The band of the Hf-O stretch of OH bonded to Hf (one mode per cell) at the reacting site before the step O-HfCl2(OH)* + H2O → O-HfCl(OH)2* + HCl (earlier: HfCl4 binds at O-H and loses Cl as HCl, then H2O replaces the grafted group's Cl with OH, releasing HCl) on (101)-oriented alpha-cristobalite SiO$_{2}$ with 4.9 Q3 Si-OH surface sites per nm² (1.6 nm² cell) was studied in GGA-PBEsol (remark: such values missed their lab check in r2SCAN+rVV10; less sure, as it couples to atoms that were held), where its harmonic wavenumber equals 561 cm-1.
The band of the rock of CH3 bonded to N (mixed with the antisymmetric deformation of CH3 bonded to N; the highest in wavenumber of 4 such; 5 modes per cell) at the reacting site after the step Ta(NMe2)5 → Ta(NMe2)4* + NMe2* on clean Ru(0001) surface (1.0 nm² cell) was studied in GGA-PBEsol (remark: such values missed their lab check in r2SCAN+rVV10; another conformer than in r2SCAN+rVV10; the product may have lower forms), where its harmonic wavenumber (intensity-weighted mean) equals 1203 cm-1.
Within rev-vdW-DF2, the band of the Hf-O stretch of O bonded to Hf and Si (mixed with the motion of the slab's own bonds; Si-O stretch of O bonded to Hf and Si; one mode per cell) at the reacting site after the step O-H* + Hf(NEtMe)4 → O-Hf(NEtMe)3* + HNEtMe on Si(100)-(2×1), with one OH and one H on each dimer, and every OH on the same side of the row (1.2 nm² cell) (remark: the product may have lower forms) is found to have a harmonic wavenumber of 455 cm-1.
Within rev-vdW-DF2, the band of the O-H stretch of hydrogen-bonded OH bonded to two Hf (the higher in wavenumber of 2 such; one mode per cell) at the reacting site after the step O-H* + Si2Cl6 → O-Si(SiCl3)Cl2* + HCl (SiCl3 = trichlorosilyl) on hydroxylated m-HfO$_{2}$($\bar{1}$11) (2.3 terminal OH and 2.3 μ-OH per nm²) (1.3 nm² cell) (remark: such values missed their lab check in r2SCAN+rVV10; the product may have lower forms) is found to have a harmonic wavenumber of 3294 cm-1.
A defect pair of boron at the silicon position and a carbon-on-silicon antisite (BSi–CSi) in beta-silicon carbide (3C polytype, charge +1, Cs symmetry, local vibrational mode: the 3rd highest of 6, mostly of atoms other than the defect's C and B, in a phonon gap) was studied in PBEsol at r²SCAN's lattice (remark: its lab check passed, but had no case like this; the structure may be metastable in r2SCAN), where its harmonic wavenumber equals 680 cm-1.
Within HSE06 at r²SCAN's lattice, a defect pair of aluminum at the zinc position and sodium at the zinc position (AlZn–NaZn) in zinc blende ZnS (charge 0, Cs symmetry, local vibrational mode: the highest of 5 found about its light atoms, mainly a stretch of S-Al) (remark: the defect has a further local mode, which wasn't calculated) is found to have a harmonic wavenumber (64-site cell, one k-point) of 477 cm-1.
Within r²SCAN+rVV10, the band of the Al-O stretch of OH bonded to two Al and Hf (mixed with the Hf-O stretch of OH bonded to Hf; one mode per cell) at the reacting site after the step O-HfCl3* + H2O → O-HfCl2(OH)* + HCl (earlier: HfCl4 binds at O-H and loses Cl as HCl) on hydroxyl-terminated α-Al$_{2}$O$_{3}$(0001) (15.3 μ-OH/nm²) (1.4 nm² cell) (remark: such values missed their lab check in r2SCAN+rVV10; the product may have lower forms; less sure, as it couples to atoms that were held) is found to have a harmonic wavenumber of 649 cm-1.
Within r²SCAN, a defect pair of carbon at the arsenic position and a hydrogen interstitial defect (C$_{\mathrm{As}}$–H$_{\mathrm{i}}$) in zinc blende boron arsenide (charge 0, C3v symmetry, local vibrational mode: the 5th highest of 9, 2-fold degenerate, in a phonon gap) (remark: its lab check passed, but had no case like this) is found to have a harmonic wavenumber of 582 cm-1.
Within r²SCAN+rVV10, the band of the antisymmetric Zn-O stretch of O bonded to Mo and three Zn (the lower in wavenumber of 2 such; one mode per cell) at the reacting site after the step MoO2Cl2 → MoO2Cl* + Cl* on clean ZnO(10$\bar{1}$0) (wurtzite) (1.3 nm² cell) (remark: such values missed their lab check in r2SCAN+rVV10; the product may have lower forms; less sure, as it couples to atoms that were held) is found to have a harmonic wavenumber of 430 cm-1.
The band of the in-plane vibration of H bonded to three Mo (mixed with the up-and-down vibration of H bonded to three Mo; 2 modes per cell) at the reacting site after the step OMe* → H2C=O* + H* (earlier: OMe is adsorbed alone) on clean Mo(110) surface (1.1 nm² cell) was studied in GGA-PBEsol (remark: such values missed their lab check in r2SCAN+rVV10; the product may have lower forms), where its harmonic wavenumber (intensity-weighted mean) equals 835 cm-1.
The band of the antisymmetric N-H stretch of weakly hydrogen-bonded NH2 bonded to Hf and Si (the higher in wavenumber of 2 such; one mode per cell) at the reacting site after the step N-HfCl2(NH2)* + NH3 → N-HfCl(NH2)2* + HCl (earlier: HfCl4 binds at N-H and loses Cl as HCl, then NH3 replaces the grafted group's Cl with NH2, releasing HCl) on β-Si$_{3}$N$_{4}$(0001) with 6.0 NH$_{2}$/nm² and 6.0 NH/nm² (1.5 nm² cell) was studied in r²SCAN+rVV10 (remark: such values missed their lab check in r2SCAN+rVV10; the product may have lower forms), where its harmonic wavenumber equals 3597 cm-1 and its harmonic wavenumber with D in place of H equals 2653 cm-1.
Within PBEsol at r²SCAN's lattice, a defect pair of zirconium at the aluminum position and interstitial nitrogen (Zr$_{\mathrm{Al}}$–N$_{\mathrm{i}}$) in wurtzite aluminum nitride (P6$_{3}$mc) (charge -2, Cs symmetry, local vibrational mode: the 3rd highest of 3, mostly of atoms other than the defect's N) is found to have a harmonic wavenumber (72-site cell, one k-point) of 989 cm-1.
A defect pair of manganese at the gallium position and a beryllium interstitial defect (Mn$_{\mathrm{Ga}}$–Be$_{\mathrm{i}}$) in wurtzite gallium nitride (P6$_{3}$mc) (charge +1, Cs symmetry, local vibrational mode: the highest of 7) was studied in PBEsol at r²SCAN's lattice, where its harmonic wavenumber equals 860 cm-1.
Within GGA-PBEsol, the band of the bend of OH bonded to two Zn (the higher in wavenumber of 2 such; one mode per cell) at the reacting site after the step O-MoO2Cl* + H2O → O-MoO2(OH)* + HCl (earlier: MoO2Cl2 binds at O-H and loses Cl as HCl) on amorphous InGaZnO$_{4}$ surface with 6.9 OH groups per nm² (1.2 nm² cell) (remark: such values missed their lab check in r2SCAN+rVV10; one small patch, and a learned potential made the glass; the product may have lower forms) is found to have a harmonic wavenumber of 1019 cm-1.
Within r²SCAN, a defect pair of indium at the cadmium position and a hydrogen interstitial defect (In$_{\mathrm{Cd}}$–H$_{\mathrm{i}}$) in zinc blende cadmium telluride (F$\bar{4}$3m) (charge 0, C3v symmetry, local vibrational mode: the 2nd highest of 3, a bend or wag of H across its bond to In, 2-fold degenerate) is found to have a harmonic wavenumber of 561 cm-1, a harmonic wavenumber (64-site cell, one k-point) of 565 cm-1 and a harmonic wavenumber (D in place of the defect's H) of 399 cm-1.
A defect pair of gallium at the tin position and nitrogen at the oxygen position (GaSn–NO) in cassiterite (tin dioxide) (charge +4, C1 symmetry, local vibrational mode: the highest of 4 found about its light atoms) was studied in r²SCAN (remark: its lab check passed, but had no case like this), where its harmonic wavenumber equals 1273 cm-1, its harmonic wavenumber (¹⁵N in place of ¹⁴N at the defect's N) equals 1251 cm-1 and its harmonic wavenumber (¹⁸O in place of ¹⁶O at an O 1.26 Å from the defect's N) equals 1251 cm-1.
Be on Al's site next to interstitial H in zinc-blende AlAs (F-43m) (charge 0, C3v symmetry, local vibrational mode: the 4th highest of 5, 2-fold degenerate, in a phonon gap) was studied in r²SCAN (remark: its lab check passed, but had no case like this), where its harmonic wavenumber equals 320 cm-1 and its harmonic wavenumber (D in place of the defect's H) equals 260 cm-1.
A defect pair of carbon at the sulfur position and a missing tungsten atom (CS–VW) in 2H-tungsten disulfide (P6$_{3}$/mmc) (2H polytype, at the measured lattice, charge 0, C1 symmetry, local vibrational mode: the 3rd highest of 6) was studied in HSE06, where its harmonic wavenumber equals 511 cm-1.
Within RPBE at r²SCAN's lattice, Al on Ge's site next to interstitial H in rutile GeO2 (P42/mnm) (charge 0, C1 symmetry, local vibrational mode: the highest of 4, mainly a stretch of O-H) is found to have a harmonic wavenumber of 3254 cm-1.
Within GGA-PBEsol, the band of the scissor of PH2 bonded to Ge (one mode per cell) at the reacting site after the step PH3(g) → PH2* + H* (at the two atoms of one dimer (bare Ge and bare Ge)) on pristine Ge(001)(2×1) (2.6 nm² cell) (remark: the product may have lower forms) is found to have a harmonic wavenumber of 1028 cm-1.
Within r²SCAN, interstitial phosphorus (P$_{\mathrm{i}}$) in zinc blende indium phosphide (charge +1, Cs symmetry, local vibrational mode: the 4th highest of 7 found about its light atoms, mostly of atoms other than the defect's P, in a phonon gap) (remark: its lab check passed, but had no case like this) is found to have a harmonic wavenumber of 286 cm-1.